Computed values

| Crystal | Symmetry | Case | Method | Remark | Result |
|---|---|---|---|---|---|
| an isolated pair of neutral Ti and As atoms | - | lowest electronic state found, positive if the As end is positive | scalar-relativistic r²SCAN | - | dipole moment (1.2 Å apart) -1.80 D; dipole moment (1.3 Å apart) 0.35 D; dipole moment (1.4 Å apart) -0.65 D; dipole moment (1.5 Å apart) -1.46 D; dipole moment (1.6 Å apart) -2.08 D; dipole moment (1.8 Å apart) -3.90 D |
| α-tin(II) oxide | P4/nmm | Ga_Sn, dopant-favourable growth limit, (Δμ_Ga, Δμ_Sn) = (-0.97, 0) eV with respect to the elements | r²SCAN+rVV10 with HSE06 band edges + a hydrogenic model with r²SCAN's band mass | an unsure finite-size correction; not checked against measurements | formation energy with Fermi level at valence band top (charge 0) 1.51 eV |
| third transition state in the aqueous cleavage of the Si-O bond of SiF3-OGe(OH)3 (a cluster model of SiGe's oxide) by OH⁻ | - | 3 further explicit waters, etchant at 1 mol/L, associative path; at this point: 3 H transfers | ωB97M-V/SMD//B3LYP-D4 | - | Si-O Wiberg bond order (bond to the leaving group) 0.47; intrinsic atomic orbital charge on the central Si 1.92 e; intrinsic atomic orbital charge on the leaving O -0.94 e |
| RhCp adsorbed on Rh(111) | - | - | optB88-vdW//rev-vdW-DF2 | the same calculation in rev-vdW-DF2 missed its lab check | formation energy (against Rh(s), CH4(g) and H2(g)) 5.03 eV |
| one H atom captured in an O vacancy in a-InGaZnO_x (In:Ga:Zn = 4:1:1) | - | site-averaged (3 sites) with 3 In + 1 Zn in the surrounding shell | HSE | a learned potential made the glass; not checked against measurements | reaction energy per H of filling the vacancy from H2 gas (negative if favourable) (charge 0 when empty and +1 when filled, Fermi level at the conduction band minimum) -0.56 eV; reaction energy per H of filling the vacancy from H2 gas (negative if favourable) (charge +2 when empty and +1 when filled, Fermi level at the conduction band minimum) -0.09 eV |
| the gas-phase reaction Nb(NtBu)(NEt2)3 → Nb(NtBu)H(NEt2)2 + EtN=CHMe | - | - | transition-state theory on ωB97M(2)//PBE0-D3(BJ) | not checked against measurements; the saddle lies below the separated products | log10 of the high-pressure rate constant in s⁻¹ (200 °C) -5.6; log10 of the high-pressure rate constant in s⁻¹ (300 °C) -2.3; log10 of the high-pressure rate constant in s⁻¹ (400 °C) 0.0 |
| tetragonal (P42/nmc) Hf0.5Zr0.5O2 with Si on 6.25% of the cation sites | - | clamped to the polar phase's (001) plane at +2% biaxial strain, in its own lowest orientation, one quasi-random Hf15Zr15Si2O64 cell | LDA | the same calculation in r2SCAN+rVV10 missed its lab check; the tetragonal cell is distorted, and is tetragonal only on average | mean static permittivity (at fixed strain) 23.2; static permittivity normal to the film (at fixed strain, with its fourfold axis in the film's plane) 25.8; lowest principal static permittivity (at fixed strain) 19.1; middle principal static permittivity (at fixed strain) 23.9; highest principal static permittivity (at fixed strain) 26.4 |
| gaseous Mo(OMe)⁺ | - | quintet, cation of: methoxomolybdenum | ωB97X-D3(BJ) | - | Mo-O distance 1.796 Å |
| pristine bixbyite-type In₂O₃(111) | - | surface O atom (bonded to 3 In, and to Hf of the adsorbate; 0.1 Å above the adsorbate-free surface's top heavy atom) beside the adsorbed product of the step HfCl4 → HfCl3* + Cl*, 0.56 nm⁻² coverage | r²SCAN on r²SCAN+rVV10 geometries | the product may have lower forms | Bader charge of O (ground state) -1.29 e; Bader charge of O (with the core hole, counting its charge) -0.82 e |
| gas-phase dissociative ionization e⁻ + PhCOOH → Ph⁺ + HOCO + 2 e⁻ | - | parent molecule: benzoic acid | ωB97M-V//ωB97X-D3(BJ) | - | thermochemical threshold energy at 0 K 12.75 eV |
| w-aluminium nitride | - | C_Al, charge 0, spin 1/2, about Cs symmetry, nucleus: N with 1 C at 1.49 Å and 3 Al at 1.94 to 2.00 Å, 1.49 Å from the atom with the most spin, mean of 2 alike | PBEsol on HSE06 geometries | - | isotropic ¹⁴N hyperfine coupling a -1.87 MHz; axial ¹⁴N hyperfine coupling b (A∥ = a + 2b) 2.74 MHz; quadrupole coupling eQVzz/h of ¹⁴N 3.09 MHz; net spin on the atom (in its Voronoi cell) 0.055 electrons |
| C-for-Si substitution in the near-interface region of the SiO₂/4H-SiC(1-100) stack | - | 1.1 Å into the 4H-SiC from interface 1, at a site bonded to 3 C + 1 O | HSE | one site in one model; a metastable level; includes a wider rearrangement of the stack; its rebonding leaves an atom further out short of a bond; this method missed its lab check | transition level above valence band of 4H-SiC (+2/+1) 0.19 eV; transition level below conduction band of 4H-SiC (+2/+1) 2.95 eV; transition level above valence band of amorphous SiO2 (+2/+1) 2.34 eV; transition level below conduction band of amorphous SiO2 (+2/+1) 5.13 eV |